First-principles data

## Mg2ZrNi9 (space group R-3m)
r2SCAN results
calculated electronic band gap: 0.00 eV

## C6H17GeN3S3 (space group P-1, no. 2)
r2SCAN+rVV10 shifted to the HSE06 gap results
long-wavelength limit of the optical refractive index n_∞: 1.86
optical permittivity ε_opt: 3.45
589 nm refractive index: 1.90
static electronic birefringence: 0.081
optical birefringence at 589 nm: 0.091
reciprocal dispersive power: 28

## Rb2PaUS6 (space group Fm-3m, no. 225)
r2SCAN+rVV10 results
Pugh ratio (K/G): 1.99
longitudinal wave speed c_L: 4.84 km s⁻¹
v_t: 2.66 km s⁻¹
mean acoustic wave velocity: 2.96 km s⁻¹
Θ_D: 289 K
minimum lattice thermal conductivity κ_min: 0.61 W/mK

## Sb4O7 (space group P-1)
r2SCAN results
mean Bader atomic volume of antimony: 16.6 Å3
mean Bader atomic volume of oxygen: 13.9 Å3

## C4H14Cl2N2O6Zn (space group C2/c, no. 15)
r2SCAN+rVV10 shifted to the HSE06 gap results
direct absorption edge (α = 1 μm⁻¹): 6.26 eV
calculated energy difference ΔE (absorption onset minus band gap): 0.10 eV
direct absorption edge (α = 10 μm⁻¹): 7.08 eV
α_direct at λ = 589 nm: 0.00 per μm
ideal PCE at 0.5 μm absorber thickness (direct transitions only): 0.0 %

## NH4LiBeF4 (space group Pna21)
r2SCAN results
shear elastic modulus: 14.7 GPa
modulus of elasticity in tension: 38.9 GPa
lateral contraction ratio ν: 0.32
density ρ: 1.84 g cm⁻³
incompressibility K: 36.0 GPa
universal anisotropy index A^U: 0.24

## Pr2Pd3Ge5 (space group Ibam, no. 72)
r2SCAN results
R(450 nm): 50 %
R(550 nm): 52 %
R(633 nm): 54 %
R(650 nm): 55 %

## AgCrF7 (space group Pnma, no. 62)
r2SCAN results
b-axis hole effective mass: 5.2 m_e
c-axis hole effective mass: 8.8 m_e

## CuPtO2 (space group Pmna, no. 53)
r2SCAN shifted to the HSE06 gap results
calculated energy difference ΔE (absorption onset minus band gap): 0.37 eV
direct absorption edge (α = 10 μm⁻¹): 2.87 eV
α_direct at λ = 589 nm: 0.00 per μm
ideal PCE at 0.5 μm absorber thickness (direct transitions only): 5.5 %

## CsLuZnSe3 (space group Cmcm, no. 63)
HSE06 results
calculated min. direct gap: 3.17 eV
calculated band gap in the presence of spin-orbit coupling: 2.98 eV

## rock-salt lanthanum monotelluride
r2SCAN+rVV10 results
PDOS(E_F) of lanthanum 5d orbitals per eV per atom of La: 0.97
PDOS(E_F) of lanthanum 4f orbitals per eV per atom of La: 0.25
PDOS(E_F) of tellurium 5s orbitals per eV per atom of Te: 0.005
PDOS(E_F) of tellurium 5p orbitals per eV per atom of Te: 0.074

## Y3Ni6Ga2 (space group Im-3m, no. 229)
r2SCAN results
B_0: 112 GPa